Task: estimate the r2SCAN result for 193Ir Mössbauer spectroscopy of IrSnCrO6 in #102.
Answer: Ir IS vs. Ir metal -0.34 mm/s

Q: What does r2SCAN+U give for NbCr3Li2O8 in #186?
A: The energy above the convex hull is 4 meV/atom and the density is 4.59 g/cc.